Simulation summary

Formula, Space group, Method, Remark, Total magnetic moment per atom [μB/atom]
Na3GaO3, "P2_1/c, no. 14", r2SCAN, -, 0.00
TiSnO3, "P4_2/n, no. 86", r2SCAN+U, -, 0.00
WB3, P-6m2, r2SCAN, -, 0.00
Ba2MgTe3, "Pnma, no. 62", r2SCAN+rVV10, -, 0.00
Al28SiC20, "C2/m, no. 12", r2SCAN, -, 0.00
SnB2O4, "Pbcn, no. 60", HSE06, -, 0.00
Ti9N10, Cmmm, r2SCAN, -, 0.00
SmMgSn, I4/mmm, r2SCAN, 4f moments left out, 0.00
Ge3Se5F2, I-4, HSE06+D3, -, 0.00
Ni4OsPt10Zn, "P4/mmm, no. 123", r2SCAN, -, 0.32
ScTe2, "P-3m1, no. 164", LDA, -, 0.00
NaLiCaZrF8, "I-4, no. 82", HSE06, -, 0.00
Si7O4N2, "P2_1, no. 4", r2SCAN, -, 0.00
rock-salt CrN, Fm-3m, r2SCAN+rVV10, -, 0.00
Mg2Ti4N3, "R-3m, no. 166", r2SCAN, -, 0.00
Fe2Ni3Al, "Cmcm, no. 63", r2SCAN, -, 1.19